{"formula": "SiNBr", "sg": "Pca21", "case": "window: 140 170", "xc": "r2SCAN+rVV10", "position of the strongest Raman peak between 140 and 170 cm⁻¹ [1/cm]": 161, "scattering efficiency S of the strongest band at Raman shifts from 140 to 170 cm⁻¹ [10⁻⁹ per cm and steradian]": 5.2, "total Raman scattering efficiency in the 140–170 cm⁻¹ range (excluding LO modes) [10⁻⁹ per cm and steradian]": 5.2, "area of the strongest Raman peak at 140–170 cm⁻¹ normalized to the total area above 50 cm⁻¹ (LO phonons omitted) [%]": 1, "ω_max(Γ) without LO-TO splitting [1/cm]": 980}